Computed values

| Formula | Symmetry | Theory | Mean atomic volume [Å^3/atom] |
|---|---|---|---|
| orthorhombic Fe2P12W | Pbcn | r2SCAN | 14.4 |